Relaxed structures from a DFT study of the reaction O-H* + Hf(NMe2)4 → O-Hf(NMe2)3* + HNMe2 (first ligand exchange) on hydroxylated rutile SnO2(110), with 4.7 terminal OH and 4.7 bridging OH per nm²

They can include metastable forms and reference structures, such as a clean host or a free molecule. Learned potentials proposed many of the starting structures, and made any amorphous part.

A slab (C8H48HfN4O108Sn48), relaxed in r2SCAN+rVV10 with the first 90 atoms held:
217
Lattice="11.7086 0 0 4.0184 10.9974 0 0 0 35" pbc="T T F"
H 0.828 0.143 6.003
H 3.453 1.976 6.006
H 6.062 3.806 6
H 8.692 5.643 6.003
H 11.317 7.475 6.007
H 13.927 9.304 6.001
O 2.922 1.295 6.444
O 5.537 3.125 6.444
O 8.164 4.962 6.444
O 10.786 6.794 6.445
O 13.402 8.622 6.445
O 4.319 10.459 6.444
H 6.565 1.755 6.693
H 9.187 3.588 6.692
H 11.807 5.422 6.694
H 2.718 7.256 6.695
H 5.341 9.089 6.694
H 7.963 10.921 6.693
O 7.095 1.01 7.107
O 9.716 2.843 7.107
O 12.337 4.676 7.109
O 3.249 6.51 7.108
O 5.871 8.343 7.108
O 8.492 10.176 7.108
O 9.669 0.12 8.24
O 12.29 1.953 8.241
O 3.202 3.786 8.242
O 5.824 5.618 8.24
O 8.445 7.452 8.241
O 11.066 9.284 8.242
Sn 2.659 1.777 8.392
Sn 5.279 3.61 8.392
Sn 7.901 5.443 8.391
Sn 10.522 7.275 8.392
Sn 13.143 9.109 8.392
Sn 4.056 10.942 8.392
Sn 8.5 1.793 8.464
Sn 11.122 3.626 8.466
Sn 2.034 5.459 8.466
Sn 4.655 7.292 8.465
Sn 7.277 9.125 8.466
Sn 9.898 10.958 8.466
O 4.719 1.633 8.638
O 7.339 3.466 8.635
O 9.961 5.299 8.638
O 12.582 7.132 8.638
O 3.494 8.965 8.635
O 6.116 10.798 8.637
O 7.262 0.776 9.745
O 9.883 2.609 9.745
O 12.504 4.442 9.746
O 3.417 6.274 9.746
O 6.038 8.107 9.745
O 8.659 9.94 9.746
O 11.658 0.071 10.449
O 2.571 1.904 10.45
O 5.192 3.738 10.449
O 7.813 5.57 10.449
O 10.434 7.403 10.45
O 13.056 9.236 10.45
Sn 1.314 0.911 11.747
O 5.114 1.058 11.712
Sn 3.936 2.744 11.747
O 7.735 2.891 11.712
Sn 6.556 4.577 11.747
O 10.356 4.724 11.713
Sn 9.178 6.41 11.747
O 12.977 6.557 11.713
Sn 11.799 8.243 11.747
O 3.89 8.39 11.713
Sn 14.42 10.076 11.748
O 6.511 10.223 11.714
Sn 7.173 0.904 11.802
Sn 9.794 2.737 11.802
Sn 12.415 4.57 11.802
Sn 3.328 6.403 11.802
Sn 5.949 8.236 11.802
Sn 8.57 10.069 11.802
O 9.226 0.759 11.857
O 11.847 2.592 11.857
O 2.76 4.425 11.858
O 5.381 6.258 11.858
O 8.002 8.091 11.858
O 10.623 9.924 11.857
O 2.657 1.782 13.054
O 5.278 3.615 13.054
O 7.899 5.448 13.054
O 10.52 7.28 13.054
O 13.141 9.114 13.054
O 4.054 10.947 13.054
O 7.124 0.974 13.861
O 9.743 2.804 13.858
O 12.365 4.639 13.855
O 3.278 6.473 13.855
O 5.902 8.308 13.856
O 8.522 10.143 13.859
Sn 11.695 0.018 15.092
O 9.639 0.164 15.074
Sn 2.61 1.851 15.096
O 12.266 1.996 15.072
Sn 5.23 3.683 15.094
O 3.177 3.829 15.067
Sn 7.851 5.517 15.091
O 5.796 5.665 15.07
Sn 10.473 7.35 15.095
O 8.419 7.499 15.067
Sn 13.091 9.182 15.097
O 11.038 9.33 15.063
Sn 5.846 0.012 15.159
O 4.667 1.697 15.219
Sn 8.461 1.845 15.167
O 7.287 3.532 15.204
Sn 11.086 3.677 15.155
O 9.909 5.365 15.212
Sn 13.709 5.511 15.154
O 12.53 7.196 15.21
Sn 4.62 7.347 15.152
O 3.441 9.03 15.207
Sn 7.247 9.181 15.154
O 6.065 10.863 15.218
O 7.185 0.859 16.49
O 9.835 2.677 16.467
O 12.456 4.514 16.466
O 3.365 6.353 16.466
O 5.979 8.208 16.466
O 8.604 10.031 16.484
O 11.62 0.126 17.165
O 2.539 1.962 17.177
O 5.15 3.787 17.168
O 7.759 5.644 17.156
O 10.383 7.492 17.167
O 12.997 9.31 17.169
O 7.685 2.958 18.268
O 10.311 4.783 18.279
O 12.929 6.616 18.304
O 3.841 8.456 18.301
Sn 1.271 0.962 18.428
Sn 3.905 2.804 18.442
Sn 6.526 4.632 18.431
Sn 9.147 6.446 18.418
Sn 11.768 8.287 18.445
Sn 14.381 10.126 18.434
O 6.498 10.3 18.399
Sn 7.128 0.984 18.545
O 5.04 1.092 18.459
Sn 9.744 2.809 18.512
Sn 12.369 4.636 18.513
Sn 3.283 6.473 18.511
Sn 5.898 8.306 18.503
Sn 8.55 10.097 18.535
O 9.199 0.799 18.696
O 11.819 2.63 18.679
O 2.737 4.468 18.69
O 5.358 6.303 18.678
O 7.97 8.11 18.668
O 10.609 9.969 18.737
O 2.634 1.798 19.821
O 5.306 3.604 19.815
O 7.938 5.401 19.801
O 10.537 7.225 19.803
O 13.19 9.055 19.805
O 4.078 10.914 19.811
H 5.885 2.878 20.197
H 8.473 4.644 20.194
H 11.07 6.471 20.197
H 13.732 8.303 20.191
H 4.607 10.166 20.208
H 3.127 1.102 20.289
O 6.957 1.58 20.489
O 9.469 3.283 20.472
O 12.089 5.099 20.476
O 3.037 6.944 20.48
O 5.645 8.761 20.478
O 8.298 10.185 20.643
H 7.498 9.64 20.791
H 8.865 2.626 20.854
H 11.533 4.415 20.879
H 2.499 6.257 20.9
H 5.067 8.091 20.873
H 6.303 1.116 21.042
H 8.686 7.299 21.781
H 12.278 7.665 21.834
H 6.962 7.019 21.936
H 3.729 2.526 22.023
H 13.001 10.003 21.966
H 3.054 0.925 22.365
H 7.881 0.235 22.54
C 7.849 7.361 22.483
N 11.107 9.274 22.542
H 10.736 7.199 22.555
C 11.564 7.906 22.631
C 3.774 1.675 22.715
Hf 9.254 10.061 22.705
C 12.218 10.2 22.706
N 5.112 1.117 22.817
H 6.115 2.978 22.816
N 7.684 8.71 22.97
H 8.03 6.648 23.304
H 5.607 8.572 23.255
C 6.001 2.08 23.44
H 6.992 1.66 23.604
H 12.081 7.725 23.587
H 3.411 2.036 23.69
H 12.658 10.127 23.712
C 6.516 8.882 23.788
H 6.395 9.928 24.081
H 5.614 2.41 24.416
H 6.573 8.28 24.711
H 10.177 8.073 24.832
N 9.302 9.98 24.856
H 4.299 0.783 25.265
C 9.681 8.758 25.519
C 8.634 10.868 25.768
H 8.805 8.242 25.945
H 7.748 10.393 26.221
H 10.365 8.96 26.357
H 5.277 0.148 26.604

A slab (C6H41HfN3O108Sn48), relaxed in r2SCAN+rVV10 with the first 90 atoms held:
207
Lattice="11.7086 0 0 4.0184 10.9974 0 0 0 35" pbc="T T F"
H 0.828 0.143 6.003
H 3.453 1.976 6.006
H 6.062 3.806 6
H 8.692 5.643 6.003
H 11.317 7.475 6.007
H 13.927 9.304 6.001
O 2.922 1.295 6.444
O 5.537 3.125 6.444
O 8.164 4.962 6.444
O 10.786 6.794 6.445
O 13.402 8.622 6.445
O 4.319 10.459 6.444
H 6.565 1.755 6.693
H 9.187 3.588 6.692
H 11.807 5.422 6.694
H 2.718 7.256 6.695
H 5.341 9.089 6.694
H 7.963 10.921 6.693
O 7.095 1.01 7.107
O 9.716 2.843 7.107
O 12.337 4.676 7.109
O 3.249 6.51 7.108
O 5.871 8.343 7.108
O 8.492 10.176 7.108
O 9.669 0.12 8.24
O 12.29 1.953 8.241
O 3.202 3.786 8.242
O 5.824 5.618 8.24
O 8.445 7.452 8.241
O 11.066 9.284 8.242
Sn 2.659 1.777 8.392
Sn 5.279 3.61 8.392
Sn 7.901 5.443 8.391
Sn 10.522 7.275 8.392
Sn 13.143 9.109 8.392
Sn 4.056 10.942 8.392
Sn 8.5 1.793 8.464
Sn 11.122 3.626 8.466
Sn 2.034 5.459 8.466
Sn 4.655 7.292 8.465
Sn 7.277 9.125 8.466
Sn 9.898 10.958 8.466
O 4.719 1.633 8.638
O 7.339 3.466 8.635
O 9.961 5.299 8.638
O 12.582 7.132 8.638
O 3.494 8.965 8.635
O 6.116 10.798 8.637
O 7.262 0.776 9.745
O 9.883 2.609 9.745
O 12.504 4.442 9.746
O 3.417 6.274 9.746
O 6.038 8.107 9.745
O 8.659 9.94 9.746
O 11.658 0.071 10.449
O 2.571 1.904 10.45
O 5.192 3.738 10.449
O 7.813 5.57 10.449
O 10.434 7.403 10.45
O 13.056 9.236 10.45
Sn 1.314 0.911 11.747
O 5.114 1.058 11.712
Sn 3.936 2.744 11.747
O 7.735 2.891 11.712
Sn 6.556 4.577 11.747
O 10.356 4.724 11.713
Sn 9.178 6.41 11.747
O 12.977 6.557 11.713
Sn 11.799 8.243 11.747
O 3.89 8.39 11.713
Sn 14.42 10.076 11.748
O 6.511 10.223 11.714
Sn 7.173 0.904 11.802
Sn 9.794 2.737 11.802
Sn 12.415 4.57 11.802
Sn 3.328 6.403 11.802
Sn 5.949 8.236 11.802
Sn 8.57 10.069 11.802
O 9.226 0.759 11.857
O 11.847 2.592 11.857
O 2.76 4.425 11.858
O 5.381 6.258 11.858
O 8.002 8.091 11.858
O 10.623 9.924 11.857
O 2.657 1.782 13.054
O 5.278 3.615 13.054
O 7.899 5.448 13.054
O 10.52 7.28 13.054
O 13.141 9.114 13.054
O 4.054 10.947 13.054
O 9.741 2.808 13.848
O 12.363 4.644 13.847
O 3.279 6.478 13.848
O 7.121 0.976 13.85
O 5.9 8.31 13.851
O 8.519 10.142 13.852
O 9.641 0.165 15.046
O 12.264 1.999 15.044
O 3.173 3.83 15.041
O 5.796 5.665 15.043
O 8.418 7.498 15.043
O 11.039 9.33 15.042
Sn 11.694 0.021 15.1
Sn 2.607 1.853 15.1
Sn 5.227 3.687 15.096
Sn 7.849 5.52 15.095
Sn 13.708 5.513 15.149
Sn 10.47 7.353 15.097
Sn 13.091 9.186 15.1
Sn 5.844 0.014 15.161
O 4.665 1.7 15.193
Sn 8.463 1.845 15.16
O 7.286 3.533 15.188
Sn 11.086 3.679 15.151
O 9.909 5.366 15.191
O 12.529 7.198 15.192
Sn 4.622 7.348 15.158
O 3.441 9.032 15.192
Sn 7.243 9.179 15.161
O 6.063 10.865 15.196
O 9.839 2.68 16.45
O 3.362 6.348 16.449
O 7.211 0.843 16.46
O 12.454 4.517 16.451
O 5.985 8.188 16.46
O 8.607 10.018 16.464
O 5.131 3.818 17.149
O 7.759 5.653 17.147
O 11.606 0.149 17.159
O 2.518 1.979 17.162
O 10.381 7.488 17.153
O 13 9.312 17.159
O 7.684 2.96 18.221
O 5.071 1.128 18.268
O 10.306 4.789 18.26
O 12.926 6.621 18.276
O 3.829 8.452 18.256
O 6.459 10.287 18.285
Sn 1.277 0.961 18.439
Sn 3.906 2.797 18.434
Sn 6.521 4.629 18.42
Sn 9.139 6.462 18.424
Sn 11.763 8.297 18.434
Sn 14.385 10.127 18.436
Sn 7.122 0.985 18.526
Sn 9.739 2.813 18.502
Sn 12.364 4.642 18.505
Sn 3.278 6.475 18.502
Sn 5.897 8.31 18.524
Sn 8.517 10.143 18.526
O 5.35 6.298 18.649
O 9.201 0.802 18.662
O 11.818 2.635 18.676
O 2.73 4.467 18.674
O 7.974 8.133 18.672
O 10.6 9.972 18.702
O 2.695 1.735 19.799
O 5.313 3.584 19.786
O 7.927 5.404 19.783
O 10.553 7.229 19.779
O 13.166 9.078 19.805
O 4.086 10.901 19.8
H 3.23 0.97 20.167
H 5.879 2.844 20.181
H 8.463 4.648 20.18
H 11.086 6.473 20.175
H 13.698 8.33 20.209
H 4.612 10.145 20.207
O 6.959 1.604 20.447
O 9.442 3.287 20.451
O 12.088 5.121 20.461
O 3.028 6.958 20.46
O 5.554 8.716 20.473
O 8.231 10.589 20.451
H 8.817 2.637 20.814
H 4.927 8.055 20.809
H 11.546 4.441 20.887
H 2.508 6.273 20.902
H 6.537 1.027 21.125
H 9.13 6.437 21.926
H 2.017 0.732 22.161
H 11.323 7.28 22.207
H 4.166 2.006 22.272
Hf 8.612 10.108 22.306
H 7.72 7.388 22.391
H 5.696 2.825 22.579
H 4.892 10.463 22.619
C 8.759 7.162 22.662
N 9.573 8.363 22.666
H 11.59 8.957 22.673
N 5.738 0.726 22.877
C 5.047 2.008 22.922
C 10.975 8.078 22.876
C 1.74 0.047 22.967
H 7.652 1.492 23.338
N 6.861 10.18 23.33
H 8.748 6.666 23.644
C 6.928 0.752 23.708
H 11.443 10.779 23.715
H 1.409 0.659 23.818
H 4.709 2.252 23.939
H 11.177 7.749 23.906
H 5.664 8.586 24.039
C 6.483 9.246 24.368
H 6.69 1.016 24.748
H 7.327 8.614 24.654
H 6.138 9.769 25.271
